Al(100) [Fm-3m] on PtP2(100) [Pa-3] was studied in r²SCAN+rVV10, where its shortest distance across equals 2.35 Å and its interface dipole equals -1.02 eV.
Within r²SCAN+rVV10, Zn(0001) [P6_3/mmc] on Sr3P2O8(0001) [R-3m] is found to have a shortest distance across of 2.41 Å and an interface dipole of 2.29 eV.
Within r²SCAN+rVV10, Al(110) [Fm-3m] on BaNiF6(11-20) [R-3m] is found to have a shortest distance across of 1.69 Å and an interface dipole of -2.84 eV.
I-42d AgGaS2(101) on Fd-3m C(111) was studied in r²SCAN+rVV10, where its shortest distance across equals 1.86 Å.
Within r²SCAN+rVV10, PtSn2(110) [Fm-3m] on LaScO3(001) [Pnma], coincidence cell 2 is found to have a shortest distance across of 2.12 Å and an interface dipole of 1.53 eV.
Within r²SCAN+rVV10, K(110) [Im-3m] on HfSiO4(100) [I4_1/amd] is found to have a shortest distance across of 2.55 Å and an interface dipole of -1.11 eV.
Within r²SCAN+rVV10, NdSF(001) [P4/nmm] on Si(100) [Fd-3m], coincidence cell 2 is found to have a shortest distance across of 2.28 Å and an interface dipole of -0.00107 eV.
Within r²SCAN+rVV10, P63/mmc Dy(10-10) on P21/c TaON(100) is found to have a shortest distance across of 2.14 Å and an interface dipole of -1.83 eV.
Co2MnAl(110) [Fm-3m] on ZnCr2O4(110) [Fd-3m] was studied in r²SCAN+rVV10, where its shortest distance across equals 1.95 Å and its interface dipole equals -0.206 eV.
Within r²SCAN+rVV10, P6/mmm YGa2(0001) on P-3m1 Ge2As2Te5(0001), fit 2 is found to have a shortest distance across of 3.09 Å and an interface dipole of -0.335 eV.
Within r²SCAN+rVV10, Al(100) [Fm-3m] on Ba3Nb2O8(01-12) [R-3m] is found to have a shortest distance across of 1.81 Å and an interface dipole of 2.04 eV.
Within r²SCAN+rVV10, I4/mmm MoSi2(110) on P-4m2 Si3Ge(110) [diamond structure (100)] is found to have a shortest distance across of 2.39 Å and an interface dipole of -0.437 eV.
Zr2Ni(110) [I4/mcm] on ZnSiO3(100) [C2/c] was studied in r²SCAN+rVV10, where its shortest distance across equals 2.31 Å and its interface dipole equals 1.18 eV.
CaTiO3(010) [Pnma] on Ca2Ta2O7(100) [Fd-3m], coincidence cell 2 was studied in r²SCAN+rVV10, where its shortest distance across equals 1.79 Å and its interface dipole equals -0.813 eV.
Within r²SCAN+rVV10, Ag(100) [Fm-3m] on BaZrO3(100) [Pm-3m] is found to have a shortest distance across of 2.50 Å and an interface dipole of 1.27 eV.
Au(111) [Fm-3m] on BiNbO4(010) [Pnna] was studied in r²SCAN+rVV10, where its shortest distance across equals 3.18 Å and its interface dipole equals 0.898 eV.